Q: What does r2SCAN+rVV10 give for a wurtzite-phase Al0.67Sc0.33N (0001) layer between two grounded Ti-terminated TiN (111) contacts (8 cation planes thick, ordered alloy with zigzag chains of the rarer cation, rock-salt TiN strained to fit the film, single domain, with Mg in place of all the outermost cations at its top interface) (remark: not checked against measurements; the electrode is strained by up to 5.6%; an interface reacted; such voltages were far off in lab checks, mostly with the wrong sign)?
A: The top-minus-bottom electron barrier asymmetry at D = 0, expressed as a voltage is 0.28 V.